Calculated properties

harmonic transition-state theory on RPBE//rev-vdW-DF2 gives the reaction (CH3)3CNH2* → CH3C(CH2)(CH3)NH2* + H* on Ir(111) precovered with 1.9 hfac per nm² (1.61 nm² cell, hfac: hexafluoroacetylacetonate) (remark: may be too fast, as any rise to the separated fragments isn't counted; the reactant is unbound in this method, so this means little) a log10 k_fwd (s⁻¹) at 200 °C of 4.7, a log10 k_fwd (s⁻¹) at 300 °C of 6.0 and a log10 k_fwd (s⁻¹) at 400 °C of 7.0.
r²SCAN gives a Zn atom (with a share of the trapped electrons; neighbours O at 1.94 and 1.99 Å; H at 1.88 Å; nearest metal Zn at 2.76 Å; 1.88 Å from the defect) at an O vacancy holding one H (charge -1; as H on metal; the missing O was bonded to 1 In and 2 Zn; nearest metals Zn at 1.8 Å, In at 2.4 Å, Zn at 2.4 Å, In at 3.4 Å and Zn at 3.7 Å) in amorphous oxide of In and Zn in the atomic ratio 1:1 (remark: such values missed their lab check; a learned potential made the glass; it may ionize in a larger cell; metals trap two of the electrons, and in HSE06 such forms are almost never as stable as charge +1) a ⁶⁷Zn quadrupolar coupling constant C_Q of 14.4 MHz and a quadrupole asymmetry parameter η of 0.86.
r2SCAN+rVV10//rev-vdW-DF2 predicts that the reaction SiH3Cl* → SiH2Cl* + H* on Si-terminated TaSi2(10-12) precovered with 3.9 N(CH3)2 per nm² (1.53 nm² cell) (remark: the same calculation in rev-vdW-DF2 missed its lab check on clean surfaces' barriers; the surface itself rearranges; the layer rearranges into a higher form than its reference, and a lower one may exist; the saddle has no imaginary mode on a rigid slab) has an Ea,rev (from separately adsorbed products) of 0.71 eV.
rev-vdW-DF2 gives an ordered monolayer of the amine C6H7N (R-NH2 → RNH2*, R = phenyl) on bare Cu(110) (3.19 molecules per nm², 2 per cell) (remark: not checked against measurements) a work function Φ of the uncoated substrate of 4.73 eV.
binary-encounter-Bethe (BEB) theory on G0W0 levels//ωB97X-D3(BJ) predicts that gaseous Mg(OH)(OEt) (name: ethoxo(hydroxo)magnesium) (remark: not checked against measurements) has a total ionisation cross section σ_ion for 70 eV electrons of 12.6 Å², a total ionisation cross section σ_ion for 100 eV electrons of 12.4 Å², a total ionisation cross section σ_ion for 200 eV electrons of 10.0 Å², a total ionisation cross section σ_ion for 500 eV electrons of 5.94 Å² and a total ionisation cross section σ_ion for 1000 eV electrons of 3.62 Å².
harmonic transition-state theory on r2SCAN+rVV10//rev-vdW-DF2 predicts that Al(CH3)3* dissociation into Al(CH3)2* and CH3* on Al-precovered Mo(321) (5.4 Al/nm²) (surface cell area 1.11 nm²) (remark: the same calculation in rev-vdW-DF2 missed its lab check on clean surfaces' barriers; an adsorbed state may be short-lived; it may split as it lands; the barrier may be too low, as DFT didn't follow the whole path; may be too fast, as any rise to the separated fragments isn't counted) has a log10 k_fwd (s⁻¹) at 200 °C of 12.5, a log10 k_fwd (s⁻¹) at 300 °C of 12.5 and a log10 k_fwd (s⁻¹) at 400 °C of 12.5.
HSE06 gives N on O's site next to Y on Zr's site in ZrSiO4 (I41/amd) (in its lowest form at each charge) (remark: the pair may not be bound; not checked against measurements) a relaxation volume (charge state -1, electron reservoir at the VBM) of 11.2 Å^3 and a relaxation volume (charge state -1, electron reservoir at the CBM) of 6.8 Å^3.
PBEsol ΔSCF on r2SCAN+rVV10 geometries gives a surface Co atom (bonded to 9 Co, and to Cl of the adsorbate; 0.1 Å above the adsorbate-free surface's top heavy atom; one of 4 alike) beside intact adsorbed HfCp2Cl2 on clean (0001) surface of cobalt (coverage 1.19 × 10¹⁴ cm⁻²) (remark: its lab check passed, but had no case like this; about the mean of a spin-split line) a Co 2p3/2 BE shift from the substrate signal of -0.23 eV.
r2SCAN ΔSCF on r2SCAN+rVV10 geometries predicts that an In atom (bonded to 3 C, and to N of the surface) of intact adsorbed InMe3 on distorted cubic TaN(100) without adsorbates (coverage 0.65 × 10¹⁴ cm⁻²) (remark: its lab check passed, but had no case like this; the thin slab distorts; the surface is metastable, as it has a lower form; the slab is probably too thin, so it may be 0.4 eV off; its calibration, in a metal, may not carry over; at best metastable, as a reacted form is lower) has a BE(In 3d5/2) relative to the Fermi edge with single-line experimental calibration of 445.18 eV.
r²SCAN predicts that Ca-doped wurtzite ZnO with Ca on 50% of cation sites (fully relaxed, single Zn24Ca24O48 SQS, single domain) (remark: not checked against measurements) has an elastic stiffness constant C11 of 141 GPa, an elastic stiffness constant C12 of 104 GPa, an elastic stiffness constant C13 of 79 GPa, an elastic stiffness constant C33 of 93 GPa and an elastic stiffness constant C44 of 45 GPa.
LAK with a full core hole on r2SCAN geometries predicts that an O atom (neighbours Ga at 1.86 Å (which has 4 O), Ga at 1.96 Å (5 O), In at 2.24 Å (6 O), Ga at 2.33 Å (5 O)) in amorphous mixed oxide of indium, gallium and zinc in the atomic proportions 2:1:3 (melt-quench model no. 1, without defects, 1 eV smearing, energy calibration from the experimental ZnO peak position) (remark: not checked against measurements; a learned potential made the glass) has an O K-edge absorption cross section at the 1st of 2 peaks of 1.30 Mb and a cross section at the 2nd of 2 maxima in the O K-edge NEXAFS of 0.64 Mb.
r2SCAN+rVV10 predicts that Sr-Ta co-doped m-HfO2 (P21/c), 3.12 cat% Sr and 6.25 cat% Ta (fully relaxed, single Hf29Ta2SrO64 SQS) has an εr^S (static, mean) of 18.1, a lowest principal static dielectric constant at constant strain of 14.6, a second-largest principal static permittivity at constant strain of 19.0 and a highest principal component of the static clamped-strain permittivity of 20.6.